Computed values

At the DFT-LDA level, neutral interstitial H (Hᵢ) in cubic Laves phase YRh₂ (24-atom cell) shows an average DOS within approximately ±0.4 eV of the Fermi level of 0.674 states/eV per atom.
At the GGA-PBEsol level, a neutral missing Ge atom (VGe) in a sheet of Ge1 In2 Te4 (28-atom cell) shows an average DOS within approximately ±0.4 eV of the Fermi level of 0.559 states/eV per atom.
According to DFT-LDA, Cd substituting for In in In [Im-3m] (1 in 32) (remark: doubtful) has an average DOS within approximately ±0.4 eV of the Fermi level of 0.502 states/eV per atom.
At the GGA-PBEsol level, C5 Ge1 Si6 [P1, triclinic] shows an average DOS within approximately ±0.4 eV of the Fermi level of 0.085 states/eV per atom.
According to r2SCAN meta-GGA, a neutral missing C atom (VC) (site 3 of 4) in C4 Mo1 Si3 [P3m1, trigonal] (32-atom cell) has an average DOS within approximately ±0.4 eV of the Fermi level of 0.251 states/eV per atom.
At the LAK level, P substituting for C (next to 3 Nb and 3 Zr) in ZrNb3C4 [R-3m] (6.25% P) shows an average DOS within approximately ±0.4 eV of the Fermi level of 0.289 states/eV per atom.
According to GGA-PBEsol, a Mn-on-Co substitution (MnCo) (next to 6 Si and 2 Zr) in Co2 Ni2 Si5 Zr3 [Pmm2, orthorhombic] (25% Mn) has an average DOS within approximately ±0.4 eV of the Fermi level of 0.395 states/eV per atom.
According to DFT-LDA, an Al-on-Ga substitution (AlGa) in A15 Nb₃Ga (12.5% Al) has an average DOS within approximately ±0.4 eV of the Fermi level of 1.279 states/eV per atom.
According to GGA-PBEsol, Mo4 Nb1 Y1 [F4̄3m, cubic] has an average DOS within approximately ±0.4 eV of the Fermi level of 0.649 states/eV per atom.
According to PBE+D3(BJ), ZrTe2 [P-3m1] (under +1.5% of biaxial strain in the (0001) plane) has an average DOS within approximately ±0.4 eV of the Fermi level of 0.329 states/eV per atom.
At the LDA (VWN) level, Mo3GeSi5 [Cm] shows an average DOS within approximately ±0.4 eV of the Fermi level of 0.144 states/eV per atom.
According to DFT-LDA, ZrSnTe4 [C2/m] has an average DOS within approximately ±0.4 eV of the Fermi level of 0.513 states/eV per atom.
At the GGA-PBEsol level, Ge3 Sn1 [P4̄m2, tetragonal] shows an average DOS within approximately ±0.4 eV of the Fermi level of 0.092 states/eV per atom.
According to r2SCAN meta-GGA, Hf1 Mo1 N5 Ti2 Zr1 [Cm, monoclinic] has an average DOS within approximately ±0.4 eV of the Fermi level of 0.376 states/eV per atom.
According to GGA-PBEsol, rock salt YAs has an average DOS within approximately ±0.4 eV of the Fermi level of 0.133 states/eV per atom, an isotropically averaged Drude plasma energy of 2.572 eV and a direction-averaged ρλ of 54.50 10⁻¹⁶ Ω m².
At the GGA-PBE level, Sb substituting for Ge in MoAlGe [P3212] (1 in 9) shows an average DOS within approximately ±0.4 eV of the Fermi level of 0.485 states/eV per atom.